bare W(110), full inhibitor layer of bis(dimethylamino)dimethylsilane (bound by SiMe2(NMe2)2 → SiC4H12N* + C2H6N*), 1.48 nm² cell, 1.3 molecules per nm²
functional: r2SCAN+rVV10
remark: this method missed its lab check on layers' densities and losses
mean reaction energy per molecule: -3.12 eV
reaction energy of putting back the most weakly held molecule: -2.90 eV

amorphous SiO₂ with 4.1 OH/nm², full inhibitor layer of ethanol (bound by EtOH + OH* → C2H5O* + H2O), 1.45 nm² cell, 3.4 molecules per nm²
functional: HSE06-D3(BJ)//r2SCAN+rVV10
remark: r2SCAN+rVV10 missed its lab check on layers' densities and losses; one patch of a glass that a learned potential made; the slab has a lower form; this layer may not form
mean reaction energy per molecule: -0.12 eV
reaction energy of putting back the most weakly held molecule: 0.00 eV

amorphous Al₂O₃ with 7.2 OH/nm², full inhibitor layer of benzoic acid (bound by PhCOOH + OH* → C7H5O2* + H2O), 1.11 nm² cell, 4.5 molecules per nm²
functional: HSE06-D3(BJ)//r2SCAN+rVV10
remark: r2SCAN+rVV10 missed its lab check on layers' densities and losses; one patch of a glass that a learned potential made; the slab has a lower form
mean reaction energy per molecule: -0.73 eV
reaction energy of putting back the most weakly held molecule: -0.73 eV

bare Ru(0001), full inhibitor layer of hexafluoroacetylacetone (enol) (bound by Hhfac → C5HO2F6* + ½ H2), 1.57 nm² cell, 2.5 molecules per nm²
functional: RPBE//r2SCAN+rVV10
remark: r2SCAN+rVV10 missed its lab check on layers' densities and losses
mean reaction energy per molecule: 0.68 eV
reaction energy of putting back the most weakly held molecule: 1.00 eV

amorphous HfO2 with 6.7 OH per nm², full inhibitor layer of pivalic acid (bound by tBuCOOH + OH* → C5H9O2* + H2O), 1.19 nm² cell, 3.3 molecules per nm²
functional: HSE06-D3(BJ)//r2SCAN+rVV10
remark: r2SCAN+rVV10 missed its lab check on layers' densities and losses; one patch of a glass that a learned potential made
mean reaction energy per molecule: -0.80 eV
reaction energy of putting back the most weakly held molecule: -0.70 eV

amorphous Si₃N₄ with surface densities of 4.3 NH₂ and 4.3 NH per nm², full inhibitor layer of trichloro(propyl)silane (bound by Si(nPr)Cl3 + H* → SiC3H7Cl2* + HCl), 1.16 nm² cell, 2.6 molecules per nm²
functional: ωB97M-V//r2SCAN+rVV10
remark: r2SCAN+rVV10 missed its lab check on layers' densities and losses; one patch of a glass that a learned potential made; sensitive to the site; the slab has a lower form
mean reaction energy per molecule: -0.42 eV
reaction energy of putting back the most weakly held molecule: -0.30 eV

clean (110) surface of molybdenum, full inhibitor layer of trimethoxy(propyl)silane (bound by Si(nPr)(OMe)3 → SiC5H13O2* + CH2O* + ½ H2), 1.54 nm² cell, 2.0 molecules per nm²
functional: r2SCAN+rVV10
remark: this method missed its lab check on layers' densities and losses; the first product reacted further
mean reaction energy per molecule: -2.32 eV
reaction energy of putting back the most weakly held molecule: -2.15 eV

bare C54-TiSi2(001), full inhibitor layer of butanethiol (bound by BuSH → C4H9S* + H*), 1.57 nm² cell, 5.1 molecules per nm²
functional: optB88-vdW//r2SCAN+rVV10
remark: r2SCAN+rVV10 missed its lab check on layers' densities and losses; the slab has a lower form
mean reaction energy per molecule: -1.96 eV
reaction energy of putting back the most weakly held molecule: -1.49 eV